DFT results

Formula & Space group & Method & Magnetic moment [Bohr magnetons per atom] \\
\hline
orthorhombic GdCo$_2$IrB$_2$ & Cmmm & r²SCAN & 0.00 \\